First-principles data

crystal, system, method, remark, result
amorphous In-Ga-Zn-O (In:Ga:Zn = 4:1:1), "O atom (neighbours In at 2.01 Å (which has 5 O), In at 2.05 Å (6 O), In at 2.24 Å (5 O); 3.49 Å from the defect) at an O vacancy holding one H (charge -1; as H on metal; the missing O was bonded to 3 In; nearest metals In at 2.0 Å, In at 2.1 Å, In at 2.3 Å, In at 3.1 Å and In at 3.3 Å)", r2SCAN ΔSCF, "not checked against measurements; a learned potential made the glass; metals trap two of the electrons, and in HSE06 such forms are almost never as stable as charge +1; includes a lasting rearrangement of the glass; without the cell's charged background, about 0.2 eV higher per unit of positive charge", core-level O 1s binding-energy shift (relative to its element's mean in the defect-free film) -0.94 eV
Al₀.₂₅Ga₀.₇₅N(0001)–Al₂O₃ interface structure, O atom (bonded to 3 Al at 1.78 to 1.90 Å; 2.3 Å from the defect's centre; 3.3 Å into the amorphous Al2O3 from the interface at the N face (000-1) of Al0.25Ga0.75N) at an O vacancy (charge 0; 1.7 Å into the amorphous Al2O3 from the interface at the N face (000-1) of Al0.25Ga0.75N) in a stack, r2SCAN ΔSCF on HSE06 geometries, atoms' shifts narrowly missed their lab check; one small model of the interface; the glass has partly ordered; atoms move off their sites; a bond of the stack has broken, core-level O 1s binding-energy shift (relative to the same atom without the defect) 0.53 eV
bilayer of a-Al₂O₃ on top of a-In₃GaZn₂O₈, "O atom (bonded to 1 H at 0.98 Å, 2 In at 2.11 to 2.26 Å and 1 Zn at 2.18 Å; bonded to the added H; 6.2 Å into the amorphous In3GaZn2O8 from the interface) at an O vacancy with added 2 H (charge +4; 6.8 Å into the amorphous In3GaZn2O8 from the interface) in a stack", PBEsol ΔSCF on HSE06 geometries, atoms' shifts narrowly missed their lab check; one small model of the interface; includes a wider rearrangement of the stack; an unsure alignment; the passivant doesn't stay bonded at the defect; the defect has rebonded away from its first site, core-level O 1s binding-energy shift (relative to the same atom without the defect) 2.24 eV; initial-state part of the O 1s shift (relative to the same atom without the defect) 1.70 eV; final-state (screening) part of the O 1s shift (relative to the same atom without the defect) 0.54 eV
amorphous indium-zinc oxide (1:1 In:Zn), "O atom (of a hydroxyl; neighbours Zn at 2.07 Å (which has 4 O), Zn at 2.07 Å (4 O), Zn at 2.07 Å (4 O); H at 0.987 Å; 0.99 Å from the defect) at interstitial H (charge +1; as a hydroxyl; nearest metals Zn at 2.3 Å, Zn at 2.3 Å, Zn at 2.6 Å, Zn at 2.9 Å and In at 3.0 Å)", r2SCAN ΔSCF, "a learned potential made the glass; without the cell's charged background, about 0.2 eV higher per unit of positive charge", core-level O 1s binding-energy shift (relative to its element's mean in the defect-free film) 1.52 eV